Calculated properties

Within r2SCAN ΔSCF on r2SCAN+rVV10 geometries, a surface Ru atom (bonded to 6 Al and 4 Ru, and to O and C of the adsorbate; 0.1 Å above the adsorbate-free surface's top heavy atom; one of 2 alike) beside reacted Cr(CO)6 (split into C5CrO5 (on Al and Ru) and CO (on Al and Ru)) on bare RuAl(110) surface (1.00 nm⁻² coverage) (remark: its lab check passed, but had no case like this; other products may be lower) is found to have a Ru 3d5/2 chemical shift referenced to the substrate's own Ru 3d5/2 line of 0.23 eV, an initial-state contribution to the Ru 3d5/2 core-level shift relative to the substrate peak of 0.32 eV and a relaxation contribution to the Ru 3d5/2 chemical shift with respect to the substrate peak of -0.09 eV.